compound  space group  case  theory  result
Sc5Te3  P-31m  Lu substituting for Sc (5-fold site), 1 in 30  PBEsol  density of states within about 0.4 eV of the Fermi level 0.851 states/eV per atom
orthorhombic copper germanium selenide  Imm2, orthorhombic  vanadium dopant on a copper site, site fraction 1/10  r²SCAN  density of states within about 0.4 eV of the Fermi level 0.176 states/eV per atom; spin polarisation near the Fermi level 12.57 %; net spin moment of the cell 2.105 μB; largest spin moment on one atom 2.094 μB